Computed values

antipolar Pbca phase of Hf₀.₅Zr₀.₅O₂ with 6.25% of the cations replaced by Al, another 6.25% by Ga and 3.12% of the O atoms removed for charge compensation, 0 GPa, Hf₁₄Zr₁₄Al₂Ga₂O₆₂ quasirandom supercell, single configuration by HSE06 on r²SCAN+rVV10 geometries (remark: not checked against measurements) -> calculated Eg (counting any defect levels) 5.5 eV
monoclinic Hf₀.₅Zr₀.₅O₂ (P21/c) with uncompensated O vacancies on 6.25% of O sites, 0 GPa, Hf₁₆Zr₁₆O₆₀ quasirandom supercell, single configuration by DFT-PBEsol (remark: not checked against measurements) -> calculated Eg (counting any defect levels) 0.7 eV
tetragonal (P42/nmc) Hf0.5Zr0.5O2 with Ba on 6.25% of the cation sites and compensating vacancies on 3.12% of the O sites, clamped to the polar phase's (111) plane at -2% biaxial strain, in its own lowest orientation, one quasi-random Hf15Zr15Ba2O62 cell by DFT (LDA) (remark: not checked against measurements; the tetragonal cell is distorted, and is tetragonal only on average) -> calculated Eg (counting any defect levels) 3.8 eV
tetragonal (P42/nmc) Hf0.5Zr0.5O2 with Lu on 12.5% of the cation sites and compensating vacancies on 3.12% of the O sites, stress-free, one quasi-random Hf14Zr14Lu4O62 cell by DFT-HSE06 (remark: not checked against measurements) -> calculated Eg (counting any defect levels) 5.7 eV
wurtzite ZnO containing 8.33 at.% beryllium relative to total cations, zero stress, single Zn₄₄Be₄O₄₈ SQS, homogeneous polarization switching via the nonpolar h-BN-like phase by HSE06 on r²SCAN+rVV10 geometries -> calculated Eg (at the transition state) 2.9 eV
Gd,Nb-codoped polar orthorhombic ZrO₂ (Pca2₁) with 6.25% Gd and 6.25% Nb on the cation sites, stress-free cell, one SQS of composition Zr₂₈Gd₂Nb₂O₆₄, uniform +P to -P reversal, polar ↔ spacer layers by HSE06 on r²SCAN+rVV10 geometries (remark: 4f levels left out) -> calculated Eg (at the transition state) 4.7 eV
zinc blende AlN co-doped with 33.3% Zn and 16.7% V on the cation sites, 0 GPa, Al₂₄Zn₁₆V₈N₄₈ quasirandom supercell, single configuration by HSE06 on r²SCAN+rVV10 geometries (remark: this method missed its lab check) -> calculated Eg (counting any defect levels) 0.8 eV
wurtzite AlN co-doped with Mg (16.7% of cation sites) and Ta (8.33% of cation sites), ε = -1% (biaxial), (0001) film, Al₃₆Mg₈Ta₄N₄₈ SQS supercell, collective wurtzite-to-wurtzite inversion via the layered-hexagonal geometry by HSE06 on r²SCAN+rVV10 geometries -> calculated Eg (at the transition state) 1.5 eV